Q: What does LDA give for a neutral Ni-on-Si antisite in CoNi3Si8 (space group Pm-3m) (24-atom cell, from the pure elements) (remark: doubtful: it includes the strain energy of another functional's geometry)?
A: The formation energy E_f is 0.6 eV.